Calculated properties

TlCuMnS2 (space group Cccm) was studied in a test of r2SCAN's magnetic order (no splitting calculated), where its HSE06 mean altermagnetic band splitting equals 0.000 eV.

SmCu2O4 (space group C2/c) was studied in a study of an altermagnet's splitting in HSE06 (with r2SCAN's k-mesh correction) (remark: from a coarse k-mesh), where its HSE06 mean altermagnetic band splitting equals 0.031 eV.

iron(III) oxyfluoride (space group Pmn2_1) was studied in a study of an altermagnet's splitting in HSE06 (with r2SCAN+U's k-mesh correction) (remark: from a coarse k-mesh), where its HSE06 mean altermagnetic band splitting equals 0.076 eV.

Within a test of r2SCAN's magnetic order (no splitting calculated), monoclinic sodium nickelate is found to have a HSE06 mean altermagnetic band splitting of 0.000 eV.

NaCoF3 (space group P2_1/c) was studied in a test of r2SCAN+U's magnetic order (no splitting calculated), where its HSE06 mean altermagnetic band splitting equals 0.000 eV.

Co2(PO4)F (space group I4_1/amd) was studied in a study of an altermagnet's splitting in HSE06 (with r2SCAN+U's k-mesh correction), where its HSE06 mean altermagnetic band splitting equals 0.093 eV.

Within a study of an altermagnet's splitting in HSE06 (with r2SCAN+rVV10's k-mesh correction), Na3MnAgBi2 (space group C2) is found to have a HSE06 mean altermagnetic band splitting of 0.045 eV.

Ni(OH)F (space group Pmn2_1) was studied in a study of an altermagnet's splitting in HSE06 (with r2SCAN+U's k-mesh correction), where its HSE06 mean altermagnetic band splitting equals 0.029 eV.

NaFeF4 (space group Fdd2) was studied in a study of an altermagnet's splitting in HSE06 (with r2SCAN's k-mesh correction), where its HSE06 mean altermagnetic band splitting equals 0.060 eV.

CuMnTeI (space group I2_12_12_1) was studied in a study of an altermagnet's splitting in HSE06 (with r2SCAN's k-mesh correction) (remark: from a coarse k-mesh), where its HSE06 mean altermagnetic band splitting equals 0.085 eV.

LiLu2RuO6 (space group P2_1/c) was studied in a test of r2SCAN's magnetic order (no splitting calculated), where its HSE06 mean altermagnetic band splitting equals 0.000 eV.

Within a test of r2SCAN+U's magnetic order (no splitting calculated), manganese monoxide (space group P4_2/mnm) is found to have a HSE06 mean altermagnetic band splitting of 0.000 eV.